Simulation summary

optB88-vdW run on Bi (bismuth) (space group No. 62) finished: density of states within about 0.4 eV of the Fermi level = 0.478 states/eV per atom
DFT-r2SCAN run on Mg2Y2O5 (space group P63/mmc), on the lattice of Mg2Sc2O5 finished: elastic constant C33 = 305.6 GPa, elastic constant C44 = 40.10 GPa, Poisson's ratio (Hill average) = 0.413, longitudinal speed of sound in a polycrystal = 7.741 km/s, transverse speed of sound in a polycrystal = 2.981 km/s, elastic Debye temperature = 436.7 K